Simulation summary

formula, symmetry, theory, shear modulus [GPa], Young's modulus [GPa]
TlCdCl3, Pm-3m, r²SCAN+rVV10, 16, 43